DFT results

1. CaMn(CO3)2 in R-3: HSE06, on the structure from r2SCAN+U, of the electrons alone, at long wavelengths birefringence Δn 0.189, refractive index n 1.666; vs experiment: size of the birefringence = 0.19 (kutnahorite, at 589 nm), refractive index = 1.73 (kutnahorite, at 589 nm, in the basal plane)
2. Gd2TiO5 in Pnma: HSE06, on the structure from r2SCAN, of the electrons alone, at long wavelengths birefringence Δn 0.021, refractive index n 1.988